DFT results

At the the study of adsorption in HSE06+D4 (starting from r2SCAN's structures) level, the (110) surface of MgZr2O5 (space group Cmcm) shows an adsorption energy of F by HSE06+D4 of 1.202 eV.

According to the study of adsorption in HSE06+D4 (starting from r2SCAN's structures), Ba4ZrO6(001) surface (space group I4/mmm) has an adsorption energy of F by HSE06+D4 of 0.41 eV.

According to the study of adsorption in HSE06+D4 (starting from r2SCAN's structures), the (100) surface of cubic BaZrO3 (space group Pm-3m) has an adsorption energy of F by HSE06+D4 of -0.201 eV.

At the the study of adsorption in HSE06+D4 (starting from r2SCAN's structures) level, the (100) surface of SrCa3Hf4O12 (space group Pm) (slab: large) (remark: on one of two sides that nearly tie) shows an adsorption energy of F by HSE06+D4 of 0.611 eV.